Task: estimate the PBEsol result for a (010) slab of HgS2Zn in Pna2_1, #33 (4.0 Å thick film).
Answer: E_surf 0.28 J m-2

Task: estimate the HSE06 result for a (101) slab of BMg2Pd2Pt4 in I4/mmm, #139 (9.3 Å thick film) (remark: doubtful: it includes the strain energy of another functional's geometry).
Answer: E_surf 1.69 J m-2

Task: estimate the r²SCAN result for the (100) surface of Hf2ZrN in Pnna (11.1 Å film).
Answer: E_surf 2.67 J m-2

Task: estimate the PBEsol result for a (110) slab of Fr2Ni3S4 in Fmmm, #69 (7.6 Å thick film).
Answer: E_surf 0.78 J m-2